DFT results

Within PET-MAD-S 1.6 (machine-learned potential), BN in Fmm2 (remark: doubtful: it includes the strain energy of another functional's geometry) is found to have a total energy with respect to the P63/mmc structure of -7.13 meV atom⁻¹. InS in P63/mmc (started as NiAs type) was studied in PET-OMat-S (machine-learned potential) (remark: doubtful: it includes the strain energy of another functional's geometry), where its total energy with respect to the P63/mmc structure equals 193.2 meV atom⁻¹. Within PBE+D3(BJ), gallium(II) sulfide in R-3m, No. 166 is found to have a total energy with respect to the P63/mmc structure of 4.87 meV atom⁻¹. Within optB88-vdW, InSe in F-43m (remark: doubtful: it includes the strain energy of another functional's geometry) is found to have a total energy with respect to the P63/mmc structure of 222.4 meV atom⁻¹.